Within rev-vdW-DF2, the reaction Ti(CH3CH(CH3)O)2* + H* → Ti(CH3CH(CH3)O)* + CH3CH(CH3)OH* on Al-terminated γ-TiAl(110) (remark: the saddle is only one stage's, and another may be higher; DFT didn't follow the whole path) is found to have a Ti-O distance in the transition state (breaking bond) of 3.25 Å, a O-H distance in the transition state (forming bond) of 0.98 Å, a magnitude of the transition state's imaginary frequency (rigid slab) of 34 cm-1, a net Bader charge on the adsorbate in the transition state of -0.14 e and a zero-point correction to the forward barrier of 0.10 eV.
Within rev-vdW-DF2, the reaction Ti(CH3CH(CH3)OH)(CH3CH(CH3)O)2(NH2)* → Ti(CH3CH(CH3)O)2(NH2)* + CH3CH(CH3)OH* on N/Ti-terminated TiN(100) is found to have a Ti-O distance in the transition state (breaking bond) of 3.65 Å, a magnitude of the transition state's imaginary frequency (rigid slab) of 49 cm-1, a net Bader charge on the adsorbate in the transition state of -0.31 e and a zero-point correction to the forward barrier of -0.04 eV.